{"compound": "intermetallic MnFe6Al3", "space_group": "P21/m", "method": "r2SCAN", "n(Mn 3d) per atom summed over filled states": 5.8, "occupied Mn 3d band centre relative to EF [eV]": -2.27, "n(Fe 3d) per atom summed over filled states": 6.8, "occupied Fe 3d band centre relative to EF [eV]": -2.49, "n(Al 3p) per atom summed over filled states": 2.6, "occupied Al 3p band centre relative to EF [eV]": -3.93}
{"compound": "intermetallic Hf3Rh4Al", "space_group": "P4/mmm", "method": "r2SCAN", "n(Hf 5d) per atom summed over filled states": 2.8, "occupied Hf 5d band centre relative to EF [eV]": -3.54, "n(Rh 4d) per atom summed over filled states": 8.3, "occupied Rh 4d band centre relative to EF [eV]": -3.44, "n(Al 3p) per atom summed over filled states": 2.3, "occupied Al 3p band centre relative to EF [eV]": -3.78}
{"compound": "C24H24N10O8Zn", "space_group": "P-1", "method": "r²SCAN+rVV10", "n(N 2p) per atom summed over filled states": 3.1, "occupied N 2p band centre relative to the VBM [eV]": -4.36, "n(H 1s) per atom summed over filled states": 0.7, "occupied H 1s band centre relative to the VBM [eV]": -6.02}
{"compound": "intermetallic LaRh3", "space_group": "R-3m", "method": "r2SCAN", "n(La 5d) per atom summed over filled states": 2.1, "occupied La 5d band centre relative to EF [eV]": -2.52, "n(La 4f) per atom summed over filled states": 0.2, "occupied La 4f band centre relative to EF [eV]": -1.70, "n(Rh 4d) per atom summed over filled states": 8.2, "occupied Rh 4d band centre relative to EF [eV]": -2.40}